First-principles data

compound; space group; functional; incompressibility [GPa]; experiment
Mg4Sc3Ag; P4/mmm; SevenNet-l3i5 (machine-learned potential); 52; -
PdNi3In6; P3m1; SevenNet-0 (machine-learned potential); 96; -
In2Al2Te5S; Cm; rVV10; 27; -
BaInP; P4/nmm; PBEsol; 35; -
Ti2PtGe2; P4/mbm; PET-MAD-S 1.6 (machine-learned potential); 141; -
Pt4NiCu4; I4/mmm; PBEsol; 225; -
Ge5Si; P31m; PBEsol; 72; -
TiNbGaC; P6_3mc; HSE06; 180; -
rock-salt strontium monosulfide; Fm-3m; HSE06; 52; bulk modulus 58 GPa
La4Si3; I-43d; PET-MAD-S 1.6 (machine-learned potential); 60; -
BaIr2Sn2; P4/nmm; PBEsol; 109; -
Ca4Zn2Cd2As3P; Pm; MACE-MPA-0 (machine-learned potential); 46; -